r²SCAN run on O₂SbTl in P2/c, #13 finished: volume = 21.2 Å³ per atom
G0W0 with spin-orbit coupling run on B₈CaO₁₆Sr₃ in P2, #3 finished: calculated E_g = 8.30 eV
HSE06+D3 run on As₆BiSb₃ in R3m, #160 finished: net magnetic moment μ = 0.00 μB per atom
r²SCAN run on ErHg in Pm3̄m, #221 finished: rigidity modulus = 32 GPa, Young's modulus of elasticity = 84 GPa
HSE run on BrGeSi in P3̄m1, #164 finished: calculated smallest direct gap = 1.63 eV
r²SCAN run on Ga₂H₂MoTi₅ in P4/mmm, #123 finished: volume = 13.0 Å³ per atom
r²SCAN run on AlC₃Zr₃ in P6₃/mmc, #194 finished: heat of formation = -0.76 eV per atom
Eliashberg theory (on r2SCAN's linear response, with PBEsol's spin-orbit correction) run on Ni₃Ta in Pmmn, #59, spin-orbit: if heavy finished: r2SCAN-based isotropic Migdal–Eliashberg critical temperature corrected for spin-orbit interaction where applicable = 0.0 K, r2SCAN superconducting critical temperature from the anisotropic Eliashberg equations with any spin–orbit coupling (SOC) correction applied = 0.0 K, r2SCAN e-ph coupling parameter λ (incl. SOC correction, if any) = 0.24, logarithmic average phonon frequency ω_log in r2SCAN, including any spin-orbit correction = 19.2 meV, linear specific heat coefficient γ_el (r2SCAN, incl. any SOC correction) = 6.46 mJ/(mol K²), λ_ep⟨(ħω)²⟩ = 115 meV²